First-principles data

r2SCAN+rVV10 gives MgCoGe (P4/nmm) an occupied Co d-band center of -1.94 eV.
DFT (r2SCAN) gives Co2Ga5Ge (C2/m) an occupied Co d-band center of -2.54 eV.